First-principles data

Compound & Case & Theory & Remark & Tensile surface stress along the 5.27 Å in-plane lattice vector (compression negative) [N/m] & Surface stress component perpendicular to the 5.27 Å axis (positive in tension) [N/m] & Shear surface stress along the 5.27 Å cell edge (absolute value) [N/m] \\
\hline
a free-standing (011) film of 12 cation layers cut from polar orthorhombic (Pca21) ZrO2 & polar axis c, with 3 H2O taken up on each face and 1 × (H⁺ taken off on the positive face and H⁺ added on the negative face) per 38 Å² cell & r2SCAN+rVV10 & not checked against measurements & -0.20 & 1.35 & 0.10 \\